Calculated properties

tetragonal PdKLiH2 (space group I4mm) was studied in PET-OMAD-S (machine-learned potential), where its bulk modulus equals 25 GPa.
orthorhombic SnSc2Te4 (space group Cmmm) was studied in PET-OMat-S (machine-learned potential), where its bulk modulus equals 43 GPa.
CsAlSi (space group P-6m2) was studied in PET-OMAD-S (machine-learned potential), where its bulk modulus equals 30 GPa.
tetragonal NiLaGe (space group I41md) was studied in GGA-PBEsol, where its bulk modulus equals 98 GPa.
rhombohedral AgBa2P (space group R-3m) was studied in LDA, where its bulk modulus equals 29 GPa.
Within MACE-MPA-0 (machine-learned potential), cubic Cs2SiH6 (space group Fm-3m) is found to have a bulk modulus of 22 GPa.
Bi2OSe2 (space group Cmc21) was studied in SevenNet-l3i5 (machine-learned potential), where its bulk modulus equals 24 GPa.
monoclinic NiCoMg4O6 (space group C2/m) was studied in MACE-MPA-0 (machine-learned potential), where its bulk modulus equals 170 GPa.
Within GGA-PBEsol, LiAgGa2S4 (space group I-42m) is found to have a bulk modulus of 59 GPa.
Within HSE06, tetragonal VLiN2 (space group I-42d) is found to have a bulk modulus of 94 GPa.
Within GGA-PBEsol, rhombohedral LaTlSTe (space group R3m) is found to have a bulk modulus of 35 GPa.
SrCa3Zn6Ga2 (space group R3m) was studied in GGA-PBEsol, where its bulk modulus equals 53 GPa.
rhombohedral BiAlMg2O6 (space group R3) was studied in GGA-PBEsol, where its bulk modulus equals 162 GPa.
tetragonal CuAg2Mg (space group I4/mmm) was studied in PET-OMAD-S (machine-learned potential), where its bulk modulus equals 93 GPa.
BaMgAg2Zn (space group Imm2) was studied in GGA-PBEsol, where its bulk modulus equals 47 GPa.
Within HSE06, orthorhombic ZnPtRuY2 (space group Imm2) is found to have a bulk modulus of 114 GPa.
tetragonal InLaY2O (space group P4/mmm) was studied in SevenNet-l3i5 (machine-learned potential), where its bulk modulus equals 84 GPa.
Within MACE-MPA-0 (machine-learned potential), BaCa2Ag (space group P4/mmm) is found to have a bulk modulus of 19 GPa.
Within PET-OMAD-S (machine-learned potential), tetragonal MgNaBN2 (space group I-4m2) is found to have a bulk modulus of 69 GPa.
Within MACE-MPA-0 (machine-learned potential), tetragonal CuZr2Y (space group P4mm) is found to have a bulk modulus of 70 GPa.
Within GGA-PBEsol, orthorhombic AlCuMg (space group Imma) is found to have a bulk modulus of 89 GPa.
Within GGA-PBEsol, Hf4RhGa (space group P4/mmm) is found to have a bulk modulus of 138 GPa.
Within r²SCAN, orthorhombic Al2B3N4P (space group Imm2) is found to have a bulk modulus of 243 GPa.
triclinic CuPS4 (space group P-1) was studied in PET-OMAD-S+D3(BJ) (machine-learned potential), where its bulk modulus equals 22 GPa.